Simulation summary

GaLiS2 (I-42d); G0W0+BSE; refractive index at 589 nm including excitonic effects: 2.271
ZnLiKSe2 (I-4m2); GGA-PBEsol (remark: without LO-TO splitting); maximum zone-center phonon frequency (no LO-TO splitting): 380 cm⁻¹
Nb2AuC (R-3m); GGA-PBEsol (remark: without LO-TO splitting); maximum zone-center phonon frequency (no LO-TO splitting): 666 cm⁻¹
Cs3O4F (I4/mmm); SevenNet-l3i5 (machine-learned potential) (remark: without LO-TO splitting); maximum zone-center phonon frequency (no LO-TO splitting): 1110 cm⁻¹
CrHf5 (Cmmm); PBEsol+DMFT; max. long-lived d moment (PM state): 0.868 Bohr magnetons; largest unscreened (instantaneous) d-shell local moment: 2.068 Bohr magnetons; effective mass enhancement: 1.291
Sc4C2SbAs (P-6m2); optB88-vdW; atomic volume: 17.3 Å3/atom
ordered Sn0.1Si0.4Ge0.5 (R3m); LDA; atomic volume: 21.8 Å3/atom
AgK3Rb2O2Te (Pmm2), +2% equibiaxial strain in (100); HSE; computed direct band gap: 2.582 eV